First-principles data

ordered Mg₀.₅Zn₀.₅Se (Cm, #8), [001] axis strained uniaxially by -1.2% by PET-OMat-S (machine-learned potential) → strain energy 0.642 meV atom⁻¹, uniaxial stress (tension positive) -0.669 GPa
MgZn3O4 (I-42m), +1.5% biaxial strain in the (100) plane, other dimensions held by rigid-ion Morse (force field) → strain energy 4.695 meV atom⁻¹, average in-plane stress (tensile positive) 4.107 GPa
BaB₂ZrO₆ (R3̄, #148), -2% biaxial strain parallel to (0001) by PET-MAD-S 1.6 (machine-learned potential) → strain energy 5.939 meV atom⁻¹, average in-plane stress (tensile positive) -3.426 GPa
zinc blende BeO, +1.6% biaxial strain parallel to (111) by DFT (PBE) → strain energy 5.466 meV atom⁻¹, average in-plane stress (tensile positive) 7.980 GPa
ordered InSb₀.₂₅As₀.₇₅ (P3m1, #156), +1.6% biaxial strain parallel to (0001) by DFT (PBE) → strain energy 4.502 meV atom⁻¹, average in-plane stress (tensile positive) 1.400 GPa
GeSi₂N₄ (P2₁/m, #11), -3% (001) biaxial strain, out-of-plane dimension fixed by DFT (PBEsol) (remark: doubtful) → strain energy 36.70 meV atom⁻¹
L12 TaCo₃ (Pm3̄m, #221), -1.5% biaxial strain parallel to (111) by DFT (PBEsol) (remark: doubtful) → strain energy 10.22 meV atom⁻¹
γ-Si₃N₄ (Fd3̄m, #227), +1.6% biaxial strain parallel to (001) by PET-OMat-S (machine-learned potential) → strain energy 7.373 meV atom⁻¹, average in-plane stress (tensile positive) 8.459 GPa